Calculated properties

| formula | symmetry | system | theory | result |
|---|---|---|---|---|
| rhombohedral V₃Nb₃Si₂ | R32 | - | DFT-PBEsol | ρ_calc 6.989 g/cm3; mean distance to the closest neighbouring atom 2.503 Å; lattice parameter a 6.891 Å; c 8.453 Å; avg. NN distance at the V site (14 neighbors) 2.830 Å |
| orthorhombic MgGeCS | Pmm2 | - | DFT-PBEsol | ρ_calc 3.497 g/cm3; mean distance to the closest neighbouring atom 2.104 Å; lattice parameter a 3.347 Å; b lattice parameter 3.630 Å; c 5.511 Å; avg. NN distance at the Mg site (2 neighbors) 2.167 Å |
| HfVS4 | C2/m | spins alternating (110) planes | PBE+D3(BJ) | ρ_calc 5.275 g/cm3; mean distance to the closest neighbouring atom 2.405 Å |
| Li2NbBiO6 | R3 | R3 order with 50% unlike pairs | DFT-PBEsol | ρ_calc 5.357 g/cm3; mean distance to the closest neighbouring atom 1.948 Å; lattice parameter a 5.385 Å; c 30.49 Å |